Simulation summary

formula	symmetry	case	method	remark	result
monoclinic zirconia	P2_1/c	C–Si defect pair (C(O)–Si(Zr)), charge state -2, at the O site coordinated by 4 Zr at 2.15–2.27 Å	DFT (r2SCAN)	such values missed their lab check, which had only other elements	initial-state Zr 3d core-level shift ΔE_B with respect to the perfect crystal for the atom at 2.5 Å from the defect centre -0.92 eV; initial-state Zr 3d core-level shift ΔE_B with respect to the perfect crystal for the atom at 2.7 Å from the defect centre -0.76 eV; initial-state Zr 3d core-level shift ΔE_B with respect to the perfect crystal for the atom at 2.8 Å from the defect centre -0.87 eV; initial-state Zr 3d core-level shift ΔE_B with respect to the perfect crystal for the atom at 3.5 Å from the defect centre -0.34 eV; initial-state Zr 3d core-level shift ΔE_B with respect to the perfect crystal for the atom at 3.9 Å from the defect centre -0.55 eV
HZO	Pc	Hf-site Ge, defect with net charge 0 in the polar orthorhombic polymorph, (001) planes occupied alternately by hafnium and zirconium	DFT (r2SCAN)	such values missed their lab check, which had only other elements	initial-state Zr 3d core-level shift ΔE_B with respect to the perfect crystal for the atom at 3.3 Å from the defect centre -0.03 eV; Zr 3d binding-energy shift from the defect-free crystal in the initial-state approximation (average of 2 atoms 3.4 Å from the defect center) 0.03 eV; initial-state Zr 3d core-level shift ΔE_B with respect to the perfect crystal for the atom at 3.6 Å from the defect centre 0.07 eV; initial-state Zr 3d core-level shift ΔE_B with respect to the perfect crystal for the atom at 4.1 Å from the defect centre -0.27 eV
zircon-type ZrSiO4	-	Si-site Al, net charge -1 e	DFT (r2SCAN)	such values missed their lab check, which had only other elements	Zr 3d binding-energy shift from the defect-free crystal in the initial-state approximation (average of 2 atoms 3.0 Å from the defect center) -0.47 eV; Zr 3d binding-energy shift from the defect-free crystal in the initial-state approximation (average of 2 atoms 3.6 Å from the defect center) -0.47 eV